amorphous Si65B35 oxynitride with 55% N
functional: r2SCAN
remark: a learned potential made the glass
static dielectric constant: 5.71

a-(La2O3)0.5(Y2O3)0.5
functional: r2SCAN
remark: a learned potential made the glass
static dielectric constant: 21.9